Formula & Case & Functional & Remark & Stable charge with the Fermi level at the VBM of amorphous InGaZn4O7 [e] & Stable charge with the Fermi level at the CBM of amorphous InGaZn4O7 [e] \\
\hline
interstitial In near the a-Al2O3/a-InGaZn4O7 interface & 4.6 Å into the amorphous Al2O3 from interface 1, bonded to 5 O at charge +3, bonded to 1 Al + 3 O at charge +1 & TASK & one site in one model; shallow levels aren't counted; includes a wider rearrangement of the stack & 3 & 1 \\